Relaxed structures from a DFT study of these cases:
- bis(ethylcyclopentadienyl)ruthenium adsorbed on bare tetragonal W2N(001), of the β-Mo2N type
- the reaction Ru(EtCp)2 → C14H17Ru* + H* (by C-H scission, on the surface's metal atoms; Ru(EtCp)2 = bis(ethylcyclopentadienyl)ruthenium) on bare tetragonal W2N(001), of the β-Mo2N type
- the reaction Ru(EtCp)2 → C14H17Ru* + H* (by C-H scission, with the H going to the surface's N; Ru(EtCp)2 = bis(ethylcyclopentadienyl)ruthenium) on bare tetragonal W2N(001), of the β-Mo2N type

They can include metastable forms and reference structures, such as a clean host or a free molecule. Learned potentials proposed many of the starting structures, and made any amorphous part.

A slab (C14H18N32RuW64), relaxed in r2SCAN+rVV10 with the first 48 atoms held:
129
Lattice="12.1025 0 0 0 12.1025 0 0 0 27.5" pbc="T T F"
W 3.026 0 6
W 9.077 0 6
W 0 3.026 6
W 6.051 3.026 6
W 3.026 6.051 6
W 9.077 6.051 6
W 0 9.077 6
W 6.051 9.077 6
N 4.538 1.513 6.143
N 10.59 1.513 6.143
N 1.513 4.538 6.143
N 7.564 4.538 6.143
N 4.538 7.564 6.143
N 10.59 7.564 6.143
N 1.513 10.59 6.143
N 7.564 10.59 6.143
W 0 0 6.286
W 6.051 0 6.286
W 3.026 3.026 6.286
W 9.077 3.026 6.286
W 0 6.051 6.286
W 6.051 6.051 6.286
W 3.026 9.077 6.286
W 9.077 9.077 6.286
W 1.513 1.513 7.96
W 7.564 1.513 7.96
W 4.538 4.538 7.96
W 10.59 4.538 7.96
W 1.513 7.564 7.96
W 7.564 7.564 7.96
W 4.538 10.59 7.96
W 10.59 10.59 7.96
N 3.026 0 8.103
N 9.077 0 8.103
N 0 3.026 8.103
N 6.051 3.026 8.103
N 3.026 6.051 8.103
N 9.077 6.051 8.103
N 0 9.077 8.103
N 6.051 9.077 8.103
W 4.538 1.513 8.246
W 10.59 1.513 8.246
W 1.513 4.538 8.246
W 7.564 4.538 8.246
W 4.538 7.564 8.246
W 10.59 7.564 8.246
W 1.513 10.59 8.246
W 7.564 10.59 8.246
W 12.099 0.003 9.967
N 1.501 1.515 10.081
N 7.536 1.507 10.056
W 3.048 3.041 10.102
N 10.568 4.518 10.08
N 4.544 4.552 10.066
W 12.089 6.044 10.138
W 6.057 6.053 10.119
N 1.509 7.554 10.065
N 7.576 7.572 10.075
W 3.087 9.067 10.122
N 4.546 10.593 10.054
N 10.606 10.6 10.085
W 6.052 12.098 10.062
W 9.051 3.01 10.158
W 9.096 9.079 10.168
W 0.028 3.053 10.349
W 6.078 3.072 10.338
W 9.072 6.046 10.335
W 3.023 6.067 10.332
W 12.044 9.032 10.307
W 6.034 9.07 10.341
W 9.047 12.067 10.296
W 3.057 0.045 10.357
W 1.466 10.57 11.893
W 4.545 1.443 12.031
W 10.588 1.437 12.029
W 1.497 4.57 11.959
W 7.535 4.57 11.978
W 4.536 7.567 11.975
W 10.599 7.552 11.982
W 7.576 10.656 11.978
W 7.757 1.534 12.109
W 1.668 1.675 12.126
W 4.55 4.553 12.064
W 10.616 4.597 12.078
W 7.476 7.51 12.076
W 1.477 7.601 12.054
N 11.975 11.973 12.059
W 4.385 10.524 12.156
W 10.345 10.527 12.2
N 6.062 12.087 12.185
N 3.073 3.112 12.336
N 9.094 3.187 12.339
N 8.976 8.899 12.349
N 5.991 6.04 12.392
N 0.032 6.07 12.385
N 2.978 9.016 12.369
C 9.093 0.741 13.739
Ru 1.023 0.077 13.853
C 9.114 11.354 13.851
H 8.162 1.316 14.129
C 4.049 0.804 14.166
C 10.38 1.238 14.249
H 8.191 10.84 14.221
C 3.977 11.365 14.151
H 10.85 8.018 14.297
C 10.443 10.932 14.425
H 4.945 1.197 14.676
H 10.451 2.21 14.725
C 11.158 0.108 14.787
H 3.199 3.331 14.808
H 9.173 8.323 14.827
H 4.792 10.938 14.766
C 2.648 11.07 14.794
C 2.848 1.233 14.95
H 0.714 3.152 14.969
C 10.219 8.406 15.124
H 2.401 10.05 15.073
C 2.74 2.625 15.505
C 10.624 9.831 15.461
C 2.215 0.109 15.568
H 11.686 9.831 15.734
H 11.44 0.182 15.842
C 1.336 3.09 15.868
H 10.391 7.74 15.971
H 1.364 4.075 16.337
H 3.37 2.64 16.406
H 10.078 10.124 16.371
H 1.687 0.125 16.516
H 0.848 2.4 16.561

A slab (C14H18N32RuW64), relaxed in r2SCAN+rVV10 with the first 48 atoms held:
129
Lattice="12.1025 0 0 0 12.1025 0 0 0 27.5" pbc="T T F"
W 3.026 0 6
W 9.077 0 6
W 0 3.026 6
W 6.051 3.026 6
W 3.026 6.051 6
W 9.077 6.051 6
W 0 9.077 6
W 6.051 9.077 6
N 4.538 1.513 6.143
N 10.59 1.513 6.143
N 1.513 4.538 6.143
N 7.564 4.538 6.143
N 4.538 7.564 6.143
N 10.59 7.564 6.143
N 1.513 10.59 6.143
N 7.564 10.59 6.143
W 0 0 6.286
W 6.051 0 6.286
W 3.026 3.026 6.286
W 9.077 3.026 6.286
W 0 6.051 6.286
W 6.051 6.051 6.286
W 3.026 9.077 6.286
W 9.077 9.077 6.286
W 1.513 1.513 7.96
W 7.564 1.513 7.96
W 4.538 4.538 7.96
W 10.59 4.538 7.96
W 1.513 7.564 7.96
W 7.564 7.564 7.96
W 4.538 10.59 7.96
W 10.59 10.59 7.96
N 3.026 0 8.103
N 9.077 0 8.103
N 0 3.026 8.103
N 6.051 3.026 8.103
N 3.026 6.051 8.103
N 9.077 6.051 8.103
N 0 9.077 8.103
N 6.051 9.077 8.103
W 4.538 1.513 8.246
W 10.59 1.513 8.246
W 1.513 4.538 8.246
W 7.564 4.538 8.246
W 4.538 7.564 8.246
W 10.59 7.564 8.246
W 1.513 10.59 8.246
W 7.564 10.59 8.246
N 1.537 7.568 10.044
W 9.074 9.064 10.047
N 1.504 1.495 10.082
N 7.565 1.518 10.08
W 3.035 3.024 10.135
W 9.068 3.035 10.133
N 4.552 4.538 10.081
N 10.6 4.557 10.078
W 0.012 6.066 10.142
N 7.576 7.564 10.068
W 3.024 9.078 10.107
N 4.536 10.588 10.074
N 10.561 10.579 10.058
W 6.043 12.1 10.145
W 6.069 6.061 10.152
W 12.077 12.083 10.153
W 3.057 0.035 10.338
W 9.092 0.009 10.344
W 0.013 3.033 10.328
W 3.01 6.022 10.337
W 6.05 9.077 10.337
W 12.096 9.079 10.298
W 6.048 3.02 10.354
W 9.06 6.028 10.353
W 4.531 1.511 11.984
W 10.579 1.563 11.967
W 1.52 4.513 11.983
W 7.572 4.536 11.981
W 4.506 7.584 11.971
W 10.607 7.66 12.026
W 1.518 10.541 11.973
W 7.587 10.558 11.966
W 7.582 1.473 12.082
W 1.553 1.576 12.085
W 10.558 4.45 12.084
W 4.518 4.555 12.084
W 1.377 7.549 12.096
W 7.444 7.497 12.082
W 4.619 10.631 12.082
W 10.794 10.603 12.14
N 3.039 9.066 12.246
N 9.054 9.093 12.154
N 0.032 0.148 12.325
N 12.072 5.926 12.298
N 6.072 0.021 12.378
N 3.069 3.035 12.375
N 9.02 3.009 12.382
N 6.004 6.012 12.395
C 0.062 8.341 13.789
C 0.111 9.837 13.803
H 1.088 10.37 14.047
H 0.996 7.724 14.114
C 10.831 7.95 14.365
C 10.942 10.323 14.454
H 8.194 9.797 14.557
H 10.589 6.955 14.716
H 8.111 7.288 14.7
H 3.22 9.161 14.906
C 10.175 9.154 14.876
H 10.812 11.3 14.897
C 8.763 9.257 15.343
H 4.561 10.201 15.396
C 8.087 7.922 15.602
C 3.751 9.568 15.771
H 7.044 8.059 15.884
Ru 11.997 9.02 15.951
H 2.465 11.257 16.149
H 8.714 9.9 16.227
H 4.209 8.73 16.303
H 8.593 7.36 16.391
C 2.816 10.362 16.674
H 2.186 7.442 16.817
C 1.472 8.165 17.184
C 1.631 9.585 17.156
H 3.373 10.728 17.546
C 0.191 7.858 17.749
C 0.429 10.15 17.71
H 0.233 11.207 17.822
H 11.892 6.869 17.905
C 11.657 9.089 18.093
H 10.682 9.198 18.543

A slab (C14H18N32RuW64), relaxed in r2SCAN+rVV10 with the first 48 atoms held:
129
Lattice="12.1025 0 0 0 12.1025 0 0 0 27.5" pbc="T T F"
W 3.026 0 6
W 9.077 0 6
W 0 3.026 6
W 6.051 3.026 6
W 3.026 6.051 6
W 9.077 6.051 6
W 0 9.077 6
W 6.051 9.077 6
N 4.538 1.513 6.143
N 10.59 1.513 6.143
N 1.513 4.538 6.143
N 7.564 4.538 6.143
N 4.538 7.564 6.143
N 10.59 7.564 6.143
N 1.513 10.59 6.143
N 7.564 10.59 6.143
W 0 0 6.286
W 6.051 0 6.286
W 3.026 3.026 6.286
W 9.077 3.026 6.286
W 0 6.051 6.286
W 6.051 6.051 6.286
W 3.026 9.077 6.286
W 9.077 9.077 6.286
W 1.513 1.513 7.96
W 7.564 1.513 7.96
W 4.538 4.538 7.96
W 10.59 4.538 7.96
W 1.513 7.564 7.96
W 7.564 7.564 7.96
W 4.538 10.59 7.96
W 10.59 10.59 7.96
N 3.026 0 8.103
N 9.077 0 8.103
N 0 3.026 8.103
N 6.051 3.026 8.103
N 3.026 6.051 8.103
N 9.077 6.051 8.103
N 0 9.077 8.103
N 6.051 9.077 8.103
W 4.538 1.513 8.246
W 10.59 1.513 8.246
W 1.513 4.538 8.246
W 7.564 4.538 8.246
W 4.538 7.564 8.246
W 10.59 7.564 8.246
W 1.513 10.59 8.246
W 7.564 10.59 8.246
W 6.056 12.077 10.02
W 12.095 12.1 9.974
N 7.537 1.505 10.056
W 3.021 3.051 10.107
N 4.53 4.547 10.056
N 10.576 4.512 10.078
W 12.095 6.039 10.126
W 6.049 6.07 10.109
N 1.51 7.554 10.062
N 7.573 7.567 10.076
W 3.075 9.071 10.128
N 4.552 10.581 10.057
N 10.598 10.595 10.076
N 1.497 1.503 10.178
W 9.061 3.015 10.157
W 9.085 9.086 10.166
W 6.107 3.119 10.309
W 3.037 6.079 10.326
W 9.08 6.052 10.332
W 12.038 9.023 10.311
W 6.021 9.056 10.336
W 2.993 12.082 10.342
W 9.047 12.075 10.287
W 0.02 3.025 10.378
W 4.635 1.475 11.913
W 1.479 4.558 11.948
W 1.423 10.57 11.933
W 7.529 4.574 11.973
W 10.606 7.539 11.965
W 4.529 7.582 11.983
W 7.534 10.666 11.962
N 11.878 11.911 12.047
W 10.589 1.391 12.051
W 7.762 1.608 12.096
W 4.586 4.615 12.053
W 10.624 4.586 12.076
W 7.497 7.524 12.075
W 1.476 7.583 12.051
W 4.328 10.546 12.146
N 6.058 12.09 12.143
W 1.903 1.613 12.249
W 10.279 10.492 12.199
N 3.131 3.21 12.303
N 9.105 3.211 12.352
N 0.022 6.074 12.388
N 6.019 6.08 12.396
N 8.969 8.866 12.394
N 2.954 9.014 12.379
C 9.032 0.748 13.717
C 8.963 11.364 13.779
Ru 0.822 0.044 13.864
C 3.57 0.92 13.877
H 4.504 1.564 14.002
H 8.127 1.358 14.113
H 7.987 10.886 14.095
C 3.778 11.514 14.062
C 10.327 1.143 14.301
C 10.203 10.841 14.424
H 11.927 8.629 14.725
H 4.654 11.358 14.725
C 2.513 1.357 14.822
H 10.438 2.097 14.804
H 0.429 3.325 14.846
H 2.91 3.465 14.755
C 2.51 11.156 14.81
C 10.991 12.047 14.84
H 9.445 8.924 15.002
H 2.361 10.142 15.167
C 2.43 2.741 15.418
C 10.146 9.671 15.386
C 2.032 0.199 15.542
C 11.497 9.024 15.654
C 1.02 3.208 15.76
H 11.278 12.072 15.895
H 0.106 9.75 16.055
H 3.034 2.718 16.336
H 1.045 4.168 16.28
H 9.73 10.027 16.341
H 0.504 2.488 16.399
H 11.409 8.205 16.371
H 1.588 0.235 16.531

A slab (C14H18N32RuW64), relaxed in r2SCAN+rVV10 with the first 48 atoms held:
129
Lattice="12.1025 0 0 0 12.1025 0 0 0 27.5" pbc="T T F"
W 3.026 0 6
W 9.077 0 6
W 0 3.026 6
W 6.051 3.026 6
W 3.026 6.051 6
W 9.077 6.051 6
W 0 9.077 6
W 6.051 9.077 6
N 4.538 1.513 6.143
N 10.59 1.513 6.143
N 1.513 4.538 6.143
N 7.564 4.538 6.143
N 4.538 7.564 6.143
N 10.59 7.564 6.143
N 1.513 10.59 6.143
N 7.564 10.59 6.143
W 0 0 6.286
W 6.051 0 6.286
W 3.026 3.026 6.286
W 9.077 3.026 6.286
W 0 6.051 6.286
W 6.051 6.051 6.286
W 3.026 9.077 6.286
W 9.077 9.077 6.286
W 1.513 1.513 7.96
W 7.564 1.513 7.96
W 4.538 4.538 7.96
W 10.59 4.538 7.96
W 1.513 7.564 7.96
W 7.564 7.564 7.96
W 4.538 10.59 7.96
W 10.59 10.59 7.96
N 3.026 0 8.103
N 9.077 0 8.103
N 0 3.026 8.103
N 6.051 3.026 8.103
N 3.026 6.051 8.103
N 9.077 6.051 8.103
N 0 9.077 8.103
N 6.051 9.077 8.103
W 4.538 1.513 8.246
W 10.59 1.513 8.246
W 1.513 4.538 8.246
W 7.564 4.538 8.246
W 4.538 7.564 8.246
W 10.59 7.564 8.246
W 1.513 10.59 8.246
W 7.564 10.59 8.246
N 10.594 4.545 10.022
W 6.052 6.024 10.001
W 9.112 9.07 9.965
W 6.062 0.016 10.141
N 1.506 1.515 10.092
N 7.572 1.529 10.079
W 3.032 3.041 10.15
W 9.093 3.052 10.139
N 4.545 4.547 10.07
W 12.082 6.046 10.107
N 1.5 7.561 10.076
N 4.525 10.604 10.058
N 10.58 10.579 10.065
N 7.563 7.568 10.174
W 3.011 9.055 10.151
W 12.084 12.091 10.156
W 3.017 0.005 10.33
W 9.108 0.042 10.33
W -0.001 3.022 10.336
W 6.054 3.029 10.345
W 2.996 6.033 10.336
W 0.009 9.088 10.343
W 6.021 9.093 10.312
W 9.059 6.061 10.361
W 7.554 10.497 11.942
W 4.538 1.516 11.97
W 10.573 1.51 11.985
W 1.513 4.569 11.976
W 7.577 4.582 11.991
W 10.528 7.536 12.005
W 4.632 7.572 11.97
N 9.149 9.094 12.029
W 1.513 10.594 11.977
W 1.517 1.515 12.091
W 7.522 1.452 12.083
W 4.43 4.462 12.084
W 10.574 4.502 12.116
N 6.046 5.978 12.079
W 1.564 7.608 12.084
W 4.495 10.626 12.051
W 10.662 10.689 12.082
N 0.019 6.049 12.246
N 9.047 2.976 12.302
W 7.464 7.69 12.292
N 0.043 0.046 12.4
N 2.979 2.988 12.395
N 3.037 9.101 12.365
N 6.012 12.088 12.355
H 11.007 3.995 13.872
C 7.147 9.148 13.938
C 6.136 8.02 13.981
H 5.072 8.308 14.114
H 6.711 10.16 14.063
C 10.283 4.863 14.309
Ru 8.812 6.6 14.5
H 9.804 10.112 14.462
H 11.875 6.38 14.749
H 8.512 3.603 14.89
C 8.208 8.779 14.928
C 10.942 5.925 15.04
C 6.685 7.069 14.987
C 9.156 4.442 15.107
H 6.097 6.232 15.342
H 7.977 11.576 15.292
C 9.225 9.791 15.351
C 7.675 7.749 15.773
H 9.951 9.335 16.025
C 8.61 11.033 15.998
H 11.909 8.389 16.133
C 10.238 6.162 16.239
C 9.12 5.261 16.26
H 9.393 11.72 16.326
H 7.89 7.601 16.824
H 8.003 10.762 16.865
H 0.696 7.109 16.953
H 8.387 5.195 17.052
C 11.97 7.811 17.058
C 10.666 7.077 17.345
H 9.872 7.795 17.575
H 0.11 8.499 17.87
H 10.778 6.473 18.253

A slab (C14H18N32RuW64), relaxed in r2SCAN+rVV10 with the first 48 atoms held:
129
Lattice="12.1025 0 0 0 12.1025 0 0 0 27.5" pbc="T T F"
W 3.026 0 6
W 9.077 0 6
W 0 3.026 6
W 6.051 3.026 6
W 3.026 6.051 6
W 9.077 6.051 6
W 0 9.077 6
W 6.051 9.077 6
N 4.538 1.513 6.143
N 10.59 1.513 6.143
N 1.513 4.538 6.143
N 7.564 4.538 6.143
N 4.538 7.564 6.143
N 10.59 7.564 6.143
N 1.513 10.59 6.143
N 7.564 10.59 6.143
W 0 0 6.286
W 6.051 0 6.286
W 3.026 3.026 6.286
W 9.077 3.026 6.286
W 0 6.051 6.286
W 6.051 6.051 6.286
W 3.026 9.077 6.286
W 9.077 9.077 6.286
W 1.513 1.513 7.96
W 7.564 1.513 7.96
W 4.538 4.538 7.96
W 10.59 4.538 7.96
W 1.513 7.564 7.96
W 7.564 7.564 7.96
W 4.538 10.59 7.96
W 10.59 10.59 7.96
N 3.026 0 8.103
N 9.077 0 8.103
N 0 3.026 8.103
N 6.051 3.026 8.103
N 3.026 6.051 8.103
N 9.077 6.051 8.103
N 0 9.077 8.103
N 6.051 9.077 8.103
W 4.538 1.513 8.246
W 10.59 1.513 8.246
W 1.513 4.538 8.246
W 7.564 4.538 8.246
W 4.538 7.564 8.246
W 10.59 7.564 8.246
W 1.513 10.59 8.246
W 7.564 10.59 8.246
W 0.003 0.014 10.036
N 7.541 1.511 10.043
W 6.054 0 10.119
N 1.501 1.512 10.068
W 9.066 3.015 10.134
N 4.524 4.537 10.082
N 10.58 4.521 10.078
W 0.007 6.04 10.136
W 6.041 6.052 10.134
N 1.512 7.557 10.079
N 7.572 7.581 10.082
W 3.035 9.079 10.143
N 4.541 10.592 10.075
N 10.619 10.601 10.06
W 3.007 3.014 10.154
W 9.101 9.096 10.156
W 3.028 0.003 10.338
W 6.066 3.053 10.338
W 9.062 6.044 10.328
W 6.022 9.044 10.339
W 12.088 9.066 10.343
W 9.08 12.096 10.297
W 0.018 3.05 10.353
W 3.029 6.057 10.353
W 10.568 1.416 12.019
W 4.569 1.492 11.976
W 1.505 4.542 11.981
W 7.559 4.563 11.982
W 10.602 7.515 11.966
W 4.545 7.568 11.981
W 1.487 10.62 11.961
W 7.56 10.637 11.975
W 7.69 1.515 12.093
W 1.63 1.587 12.084
W 4.563 4.528 12.084
W 10.623 4.626 12.083
W 7.526 7.502 12.085
W 1.496 7.605 12.081
W 4.459 10.555 12.084
W 10.38 10.573 12.144
N 0.023 12.088 12.141
N 6.037 0.008 12.265
N 9.101 3.145 12.285
N 9.041 8.927 12.333
N 3.078 3.07 12.393
N 6.01 6.045 12.378
N 0.057 6.069 12.383
N 3.007 9.059 12.374
C 9.023 0.738 13.789
C 8.978 11.345 13.809
H 8.095 1.348 14.127
H 8.008 10.82 14.075
C 10.363 1.136 14.344
C 10.258 10.864 14.447
H 0.995 1.762 14.507
H 0.89 11.341 14.528
H 10.602 2.133 14.691
H 10.384 9.89 14.898
C 11.028 12.037 14.859
C 0.35 11.941 15.291
C 1.053 1.175 15.444
H 2.105 1.046 15.695
Ru 9.244 0.093 15.972
H 0.582 1.799 16.209
H 0.423 11.358 16.215
H 6.422 12.027 16.81
H 7.702 2.279 17.097
H 11.073 9.59 17.108
C 7.415 0.065 17.21
C 8.098 1.306 17.348
H 8.093 10.076 17.598
C 8.31 11.133 17.62
C 9.401 1.039 17.889
H 10.148 1.778 18.141
C 9.537 11.726 18.07
C 10.928 9.607 18.19
H 10.073 8.97 18.421
H 11.606 11.633 18.499
H 11.806 9.164 18.659
C 10.71 11.032 18.684
H 10.576 11.02 19.773

A slab (C14H18N32RuW64), relaxed in r2SCAN+rVV10 with the first 48 atoms held:
129
Lattice="12.1025 0 0 0 12.1025 0 0 0 27.5" pbc="T T F"
W 3.026 0 6
W 9.077 0 6
W 0 3.026 6
W 6.051 3.026 6
W 3.026 6.051 6
W 9.077 6.051 6
W 0 9.077 6
W 6.051 9.077 6
N 4.538 1.513 6.143
N 10.59 1.513 6.143
N 1.513 4.538 6.143
N 7.564 4.538 6.143
N 4.538 7.564 6.143
N 10.59 7.564 6.143
N 1.513 10.59 6.143
N 7.564 10.59 6.143
W 0 0 6.286
W 6.051 0 6.286
W 3.026 3.026 6.286
W 9.077 3.026 6.286
W 0 6.051 6.286
W 6.051 6.051 6.286
W 3.026 9.077 6.286
W 9.077 9.077 6.286
W 1.513 1.513 7.96
W 7.564 1.513 7.96
W 4.538 4.538 7.96
W 10.59 4.538 7.96
W 1.513 7.564 7.96
W 7.564 7.564 7.96
W 4.538 10.59 7.96
W 10.59 10.59 7.96
N 3.026 0 8.103
N 9.077 0 8.103
N 0 3.026 8.103
N 6.051 3.026 8.103
N 3.026 6.051 8.103
N 9.077 6.051 8.103
N 0 9.077 8.103
N 6.051 9.077 8.103
W 4.538 1.513 8.246
W 10.59 1.513 8.246
W 1.513 4.538 8.246
W 7.564 4.538 8.246
W 4.538 7.564 8.246
W 10.59 7.564 8.246
W 1.513 10.59 8.246
W 7.564 10.59 8.246
W 2.987 3.034 9.945
W 6.06 6.076 10.01
N 1.507 7.552 10.03
N 1.522 1.525 10.061
N 7.582 1.505 10.066
N 10.604 4.545 10.066
W 0.018 6.052 10.052
N 7.565 7.554 10.073
W 9.072 9.059 10.148
N 4.532 10.573 10.08
N 10.601 10.588 10.091
W 6.047 12.091 10.14
W 0.016 0.016 10.155
W 9.095 3.06 10.173
N 4.541 4.535 10.172
W 3.005 9.047 10.158
W 6.087 3.021 10.316
W 12.08 3.002 10.343
W 9.095 6.046 10.349
W 0.012 9.079 10.334
W 6.045 9.071 10.343
W 2.998 12.061 10.326
W 9.086 12.097 10.33
W 3.051 6.049 10.357
W 4.54 1.608 11.931
W 10.579 1.485 11.98
N 2.943 3.006 12.002
W 7.456 4.536 11.983
W 1.572 4.577 11.987
W 4.542 7.529 11.987
W 10.602 7.53 11.958
W 1.52 10.601 11.982
W 7.564 10.589 11.966
W 1.449 1.415 12.077
W 7.6 1.467 12.06
W 10.557 4.469 12.096
N 6.047 6.114 12.094
W 1.561 7.631 12.113
W 7.667 7.64 12.088
W 4.579 10.642 12.081
W 10.585 10.574 12.091
N 0.002 6.061 12.172
W 4.605 4.405 12.297
N 3.073 9.145 12.33
N 6.085 0.009 12.355
N 9.05 2.996 12.378
N 9.119 9.107 12.391
N 12.058 12.055 12.394
C 4.837 2.932 13.943
H 1.128 8.211 13.909
H 5.281 1.922 14.077
C 5.818 4.078 14.053
H 11.587 4.33 14.087
H 6.884 3.822 14.206
H 2.232 1.851 14.299
H 11.223 6.923 14.41
C 1.758 7.354 14.394
Ru 3.118 5.49 14.509
H 9.961 4.925 14.697
H 3.692 8.443 14.781
C 3.721 3.25 14.894
C 11.035 4.847 14.907
C 5.2 4.988 15.054
C 2.994 7.672 15.071
C 2.738 2.179 15.237
C 11.621 6.229 15.166
C 1.011 6.42 15.221
H 3.295 1.282 15.547
H 5.76 5.819 15.466
H 11.15 4.163 15.751
C 4.186 4.269 15.782
H 1.114 3.396 15.924
H 11.223 6.589 16.122
C 3.048 6.87 16.233
C 1.684 2.532 16.265
C 1.848 6.098 16.312
H 0.997 1.698 16.418
H 3.921 4.383 16.826
H 3.855 6.853 16.951
H 1.588 5.426 17.118
H 2.136 2.776 17.229

A slab (C14H18N32RuW64, net moment 0.2 μB), relaxed in r2SCAN+rVV10 with the first 48 atoms held:
129
Lattice="12.1025 0 0 0 12.1025 0 0 0 27.5" pbc="T T F"
W 3.026 0 6
W 9.077 0 6
W 0 3.026 6
W 6.051 3.026 6
W 3.026 6.051 6
W 9.077 6.051 6
W 0 9.077 6
W 6.051 9.077 6
N 4.538 1.513 6.143
N 10.59 1.513 6.143
N 1.513 4.538 6.143
N 7.564 4.538 6.143
N 4.538 7.564 6.143
N 10.59 7.564 6.143
N 1.513 10.59 6.143
N 7.564 10.59 6.143
W 0 0 6.286
W 6.051 0 6.286
W 3.026 3.026 6.286
W 9.077 3.026 6.286
W 0 6.051 6.286
W 6.051 6.051 6.286
W 3.026 9.077 6.286
W 9.077 9.077 6.286
W 1.513 1.513 7.96
W 7.564 1.513 7.96
W 4.538 4.538 7.96
W 10.59 4.538 7.96
W 1.513 7.564 7.96
W 7.564 7.564 7.96
W 4.538 10.59 7.96
W 10.59 10.59 7.96
N 3.026 0 8.103
N 9.077 0 8.103
N 0 3.026 8.103
N 6.051 3.026 8.103
N 3.026 6.051 8.103
N 9.077 6.051 8.103
N 0 9.077 8.103
N 6.051 9.077 8.103
W 4.538 1.513 8.246
W 10.59 1.513 8.246
W 1.513 4.538 8.246
W 7.564 4.538 8.246
W 4.538 7.564 8.246
W 10.59 7.564 8.246
W 1.513 10.59 8.246
W 7.564 10.59 8.246
W 6.052 12.101 10.045
W 12.101 12.094 9.993
N 1.504 1.519 10.083
N 7.521 1.507 10.059
W 3.053 3.044 10.102
N 10.568 4.516 10.075
N 4.542 4.557 10.059
W 0.004 6.047 10.129
W 6.048 6.059 10.105
N 1.509 7.557 10.066
N 7.576 7.572 10.074
W 3.079 9.075 10.127
N 4.541 10.593 10.059
N 10.602 10.593 10.071
W 9.06 3.005 10.154
W 9.084 9.083 10.166
W 6.053 3.045 10.33
W 0.05 3.054 10.347
W 3.028 6.075 10.333
W 9.088 6.054 10.329
W 12.052 9.043 10.312
W 6.019 9.058 10.34
W 9.047 12.069 10.287
W 3.034 0.03 10.362
W 1.461 10.597 11.925
W 10.589 1.43 11.995
W 4.577 1.454 12
W 1.503 4.578 11.963
W 7.534 4.556 12.02
W 10.61 7.537 11.959
W 4.535 7.568 11.982
W 7.56 10.635 11.969
W 7.821 1.565 12.127
W 1.689 1.674 12.148
W 4.542 4.565 12.057
W 10.65 4.578 12.065
W 7.48 7.524 12.069
W 1.479 7.611 12.056
N 11.898 11.893 12.076
N 6.092 0.007 12.151
W 4.388 10.544 12.154
W 10.312 10.502 12.183
N 3.084 3.115 12.343
N 9.168 3.168 12.327
N 5.983 6.058 12.337
N 0.037 6.082 12.389
N 8.978 8.859 12.388
N 2.98 9.035 12.381
C 9.024 0.742 13.661
Ru 0.953 0.153 13.824
H 7.515 4.544 13.758
C 9.041 11.372 13.79
H 8.08 10.85 14.09
C 4.028 11.431 14.162
C 4.324 0.808 14.275
C 10.244 1.212 14.282
H 5.349 1.169 14.414
C 10.297 10.931 14.445
H 10.378 2.217 14.667
C 11.022 0.087 14.801
H 1.582 3.61 14.812
H 0.121 8.912 14.793
H 4.749 10.849 14.768
C 2.648 11.32 14.757
H 4.105 3.381 14.999
H 9.707 8.952 15.008
C 3.339 1.406 15.096
H 2.332 10.346 15.123
C 10.328 9.76 15.407
C 2.339 0.451 15.47
C 3.422 2.798 15.628
C 11.724 9.237 15.713
H 11.43 0.15 15.814
C 2.087 3.518 15.781
H 2.231 4.519 16.19
H 0.242 10.013 16.169
H 9.854 10.074 16.349
H 1.769 0.556 16.388
H 1.411 2.972 16.442
H 11.687 8.393 16.404
H 3.907 2.735 16.611
